DFT results

Within HSEsol, a thin (001)-oriented layer of SrSnP (about 9 Å thick (on the ordered crystal's own axes), with Si for the outermost Sn) (remark: doubtful: this k-mesh is coarse for a metal) is found to have a work function Φ of 4.82 eV.

A sheet of GeBrI in P3m1 (2 layers) was studied in HSE06@PBE, where its calculated minimum direct band gap equals 2.982 eV.

Within RPBE, the (100) surface plane of orthorhombic Hf2CSi in Pmn21 (9.6 Å film) (remark: doubtful: it includes the strain energy of another functional's geometry) is found to have a specific surface energy of 1.67 J/m^2.

Within AM05, rhombohedral NbSiC2 in R3m is found to have a DOS within ~0.4 eV of E_F of 0.408 states/eV per atom.

rhombohedral LuInAl2O6 in R3 was studied in PBEsol (remark: doubtful), where its directional harmonic mean hole mass ⟨1/m_h*⟩⁻¹ equals 2.314 mₑ.

A neutral vacant O site (5-fold site) in rhombohedral LaYAl2O6 in R32 (40-atom cell) was studied in PBE, where its calculated widest DOS gap near the Fermi level E_F equals 2.234 eV and its calculated highest occupied to lowest unoccupied eigenvalue gap equals 1.810 eV.

Within MACE-MPA-0 (machine-learned potential), the (111) surface plane of cubic La3Ga in Pm-3m (11.4 Å film) is found to have a specific surface energy of 0.70 J/m^2.

Within PBE+D3, Te5Se in P2 (remark: doubtful: the gap is so narrow that the bands may be crossed or inverted) is found to have a calculated E_g of 0.14 eV.

Within WC, a neutral vacant Bi site in cubic Sr4Bi3 in I-43d (28-atom cell) (remark: doubtful: the average over energy may be far from the value at the Fermi level itself, and can even change the other way) is found to have a DOS within ~0.4 eV of E_F of 0.211 states/eV per atom.

A neutral Se-on-S antisite (site 1 of 3) in trigonal NbWS3Se in P3m1 (24-atom cell) was studied in optB88-vdW, where its DOS within ~0.4 eV of E_F equals 0.377 states/eV per atom.

A neutral Si vacancy (site 1 of 5) in SnSi5C6 in P3m1 (36-atom cell) was studied in PBE, where its average outward breathing displacement of the defect's nearest neighbours equals 0.338 Å and its maximum host-atom displacement equals 0.388 Å.

The (010) surface plane of orthorhombic PtSi in Pnma (3.6 Å film) was studied in PBE, where its mean NN distance equals 2.442 Å, its film thickness t from the outermost nuclear positions equals 2.622 Å and its shortest interatomic contact equals 2.442 Å.

Within PBE, Si5GeC4 in Cm is found to have a volume per atom of 12.8 Å^3/atom.

The (110) surface plane of chalcopyrite CuInS2 in I-42d (7.8 Å film) was studied in PBEsol, where its specific surface energy equals 0.50 J/m^2.

Within r2SCAN, trigonal Ga6AsP2Sb3 in P31m (remark: doubtful: it includes the strain energy of another functional's geometry) is found to have a formation enthalpy of -0.27 eV atom⁻¹.

Within PBE, a two-dimensional crystal of hexagonal HfSe2 in P63/mmc (3 layers) is found to have a conduction band minimum below the vacuum level of 5.62 eV.

Within PBEsol, the (010) surface plane of orthorhombic ordered Mo0.75W0.25Si2 in Immm (3.9 Å film) (remark: doubtful: it includes the strain energy of another functional's geometry) is found to have a specific surface energy of 2.59 J/m^2.

monoclinic YInSc3AlN6 in Cm was studied in TPSS (remark: doubtful: it includes the strain energy of another functional's geometry), where its formation enthalpy equals -1.40 eV atom⁻¹.

low-temperature covellite (CuS) was studied in PBE, where its formation enthalpy equals -0.20 eV atom⁻¹. In the lab, CuS (P63/mmc) shows a formation enthalpy of -53.1 kJ/mol, or -0.275 eV/atom (298 K).

tetragonal ordered Cd0.5Zn0.5S in P-4m2 was studied in r2SCAN, where its a-axis length equals 3.957 Å and its c equals 5.709 Å.

Within LDA (VWN), the (001) surface plane of alpha-ZrSi in Pnma (10.6 Å film) (remark: doubtful: it includes the strain energy of another functional's geometry) is found to have a specific surface energy of 2.63 J/m^2.

Within HSE06@PBE, a two-dimensional crystal of In2AlSe3 is found to have a conduction band minimum below the vacuum level of 3.64 eV.

Within r2SCAN, tetragonal LaCu2Sn2 in P4/nmm is found to have an a-axis length of 4.493 Å and a c of 10.64 Å. As measured, it has a = 4.485, c = 10.523 Å (CaBe2Ge2 type).

Within PBE, the (010) surface of Pt2GeSi in Pmc21 (18.3 Å film) is found to have a work function Φ of 4.61 eV.